Simulation summary

gas-phase dissociative electron attachment e⁻ + C2HF3 → CHF=CF + F⁻, parent molecule: trifluoroethylene by B2GP-PLYP-D3(BJ)//ωB97X-D3(BJ) (remark: not checked against measurements) => thermochemical threshold Eth(0 K) 2.06 eV
the gas-phase reaction Y(iPr-amd)3 + H2O → Y(OH)(iPr-amd)2 + HiPr-amd, iPr-amd: N,N'-diisopropylacetamidinato by ωB97M(2)//PBE0-D3(BJ) (remark: not checked against measurements) => reaction enthalpy ΔHr at T = 298 K 55.0 kJ mol⁻¹
OH-terminated amorphous SiO₂ (4.1 OH nm⁻²), reaction O-H* + SiH3Cl → O-SiH2Cl* + H2, 1.45 nm² cell by ωB97M-V//r²SCAN+rVV10 with a CCSD(T) cluster correction (remark: r2SCAN+rVV10 missed its lab check on barriers; one patch of a glass that a learned potential made; the slab has a lower form) => apparent activation energy relative to the separated reactants 0.82 eV
gas-phase reaction Sr(OtBu)2 → Sr(OH)(OtBu) + Me2C=CH2 by ωB97M-V//PBE0-D3(BJ) (remark: not checked against measurements) => reaction enthalpy ΔHr at T = 298 K 62.5 kJ mol⁻¹, ΔG_rxn at 298 K and 1 bar 10 kJ mol⁻¹, ΔG_rxn at 500 K and 1 bar -29 kJ mol⁻¹, ΔG_rxn at 700 K and 1 bar -67 kJ mol⁻¹
amorphous gallium zinc oxide with an atomic Ga:Zn ratio of 1:1, O atom (bonded to 2 Ga and 1 Zn; to 2 Ga and 2 Zn without the defect; 3.58 Å from the defect) at interstitial H (charge -1; as a hydroxyl; nearest metals Ga at 2.4 Å, Zn at 2.4 Å, Zn at 2.7 Å, Zn at 3.1 Å and Zn at 3.2 Å) by r2SCAN meta-GGA (remark: such values missed their lab check; a learned potential made the glass; metals trap two of the electrons, and in HSE06 such forms are almost never as stable as charge +1; includes a lasting rearrangement of the glass) => ¹⁷O quadrupolar coupling constant C_Q 4.24 MHz, quadrupolar asymmetry parameter ηQ 0.46
freestanding anatase (I41/amd) TiO₂ (001) slab with 5 cation layers, bare by one-shot HSE06 on r²SCAN+rVV10 orbitals and geometries (remark: not checked against measurements; one-shot gaps come out too wide in this compound; the k-mesh can miss a band edge) => electron affinity averaged over both surfaces 3.71 eV, calculated VBM–CBM gap (counting any surface states) 3.76 eV
gaseous Mo(O2CH)⁻, septet, anion of: (formato)molybdenum by r²SCAN-D4//ωB97X-D3(BJ) (remark: a ground state's spin is unsure) => Eel(quintet) − Eel(septet) 0.34 eV
a-InGaZnO₄ obtained at a quenching rate of 270 K ps⁻¹, O atom (bonded to 1 In and 2 Ga; 3.28 Å from the defect) at interstitial H (charge +1; as a hydroxyl; nearest metals Ga at 2.3 Å, Zn at 2.5 Å, Zn at 2.7 Å, In at 2.8 Å and In at 3.5 Å) by r2SCAN meta-GGA (remark: such values missed their lab check; a learned potential made the glass; includes a lasting rearrangement of the glass) => ¹⁷O quadrupolar coupling constant C_Q 4.42 MHz, quadrupolar asymmetry parameter ηQ 0.15
clean (110)-oriented RuAl surface, surface Ru atom (bonded to 6 Al and 4 Ru, and to N of the adsorbate; 0.2 Å above the adsorbate-free surface's top heavy atom) beside reacted Co(CO)3(NO) (split into C2CoNO3 (on Al and Ru) and CO (on Ru)), coverage 1.00 per nm² by r²SCAN+rVV10 (remark: other products may be lower) => min. Ru-Al bond distance 2.56 Å, Ru-Al bond length (max) 2.77 Å, shortest Ru–Ru bond length 2.96 Å, upper end of the Ru–Ru bond-length range 3.11 Å, ruthenium–nitrogen bond distance to the adsorbate 1.91 Å
w-CoO(0001) with a bridging OH density of 5.7 × 10¹⁴ cm⁻² (Co native oxide model), reaction [C2H3O2]* + Hf(NMe2)4 → NMe2* + [C2H3O2]Hf(NMe2)3* (Hf(NMe2)4 = tetrakis(dimethylamido)hafnium) at a full inhibitor layer of acetic acid (bound by AcOH + OH* → C2H3O2* + H2O; 5.7 per nm²), 1.40 nm² cell by r²SCAN+rVV10 (remark: an unconfirmed saddle) => transition-state Bader charge of the reacting Co atom 1.23 e, transition-state Bader charge of the reacting O atom -1.30 e, transition-state Bader charge of the reacting Hf atom 2.48 e, transition-state Bader charge of the reacting N atom -1.17 e
H/Si(110) (1 H on each first-layer Si), reaction Si-H* + PH2(tBu) → Si-PH(tBu)* + H2 (PH2(tBu) = (tert-butyl)phosphine), 1.25 nm² cell, gas at 10 Pa by transition-state theory on ωB97M-V//r²SCAN+rVV10 (remark: r2SCAN+rVV10 missed its lab check on sticking probabilities; with estimated vibrations) => Ea(from adsorbed state, 250 °C) in the Arrhenius rate law 2.27 eV, decadic logarithm of the rate coefficient in s⁻¹ for reaction out of the adsorbed state at 250 °C -9.9, log10(k_rev/s⁻¹) at 250 °C -8.0, log10 of the reaction probability per impingement at T = 250 °C -23.2
Ru(CO)₂(ads) → Ru(CO)(ads) + CO(ads) on Ru(0001) by RPBE//rev-vdW-DF2 (remark: this method puts whole depositions too far uphill) => ΔEr (each adsorbed species calculated separately) -0.23 eV
Ge (germanium), substitutional zirconium impurity, neutral, Zr relaxed off the site, 1e20 defects/cm³ by PBEsol (partly with r²SCAN force constants) + T-matrix and Boltzmann transport (remark: the same calculation in r2SCAN missed its lab check; from a small supercell, whose images affect the defect strongly; the host's gap nearly or wholly closes in this functional) => lattice thermal conductivity κL at 200 K 33.2 W/m·K, lattice thermal conductivity κL at 400 K 19.7 W/m·K, lattice thermal conductivity κL at 600 K 14.0 W/m·K
reaction Al(CH3CH(CH2)CH3)2(Cp)* → Al(CH3CH(CH2)CH3)(Cp)* + CH3CH(CH2)CH3* on Al-terminated γ-TiAl(110) by harmonic transition-state theory on RPBE//rev-vdW-DF2 (remark: the saddle has no imaginary mode on a rigid slab; the reactant is unbound in this method, so this means little) => decadic logarithm of the forward rate coefficient in s⁻¹ at 200 °C 11.8, decadic logarithm of the forward rate coefficient in s⁻¹ at 300 °C 11.9, decadic logarithm of the forward rate coefficient in s⁻¹ at 400 °C 12.0
In-Ga-Zn oxide (amorphous, 4:2:3 metal atomic ratio), In atom (neighbours O at 2.05, 2.11, 2.12, 2.19 and 2.28 Å; nearest metal In at 3.06 Å; 4.38 Å from the defect) at an O vacancy (charge +1; the missing O was bonded to 1 In and 2 Ga; nearest metals Ga at 1.8 Å, In at 1.9 Å, Ga at 2.9 Å, In at 3.0 Å and Zn at 3.3 Å) by HSE06 on r²SCAN geometries (remark: a learned potential made the glass; this form is never the stable one in HSE06) => local s spin magnetization inside the PAW sphere 0.003 electrons, np↑ − np↓ within the atomic PAW sphere 0.002 electrons, d-orbital spin population in the atom's PAW sphere 0.001 electrons
gaseous Ni(O2CH)2, name: bis(formato)nickel by ωB97X-D3(BJ) (remark: a ground state's spin is unsure) => shortest central atom–ligand distance d(Ni–O) 2.001 Å, center-to-ligand d_max(Ni–O) 2.040 Å, narrowest O–Ni–O angle 65 deg, largest oxygen–nickel–oxygen bond angle 166 deg